Calculated properties

Task: estimate the r2SCAN result for Ag4CdFe2SnO8 [P1].
Answer: bulk modulus K 83 GPa

Task: estimate the r2SCAN+U result for Co2InAlO6 (cobalt indium aluminum oxide) [R3].
Answer: ρ 6.20 g cm⁻³ and ΔE vs. competing phases 104 meV atom⁻¹

Q: What does r2SCAN+U give for LiFe4GaO8 (lithium iron gallium oxide) [F-43m]?
A: The bulk modulus K is 161 GPa.

Q: What does r2SCAN give for NiB3 (nickel boride) [Imma]?
A: The ρ is 4.74 g cm⁻³, the ΔE vs. competing phases is 339 meV atom⁻¹, the cohesion energy is 5.59 eV per atom and the density of states at the Fermi level is 0.38 per eV per atom.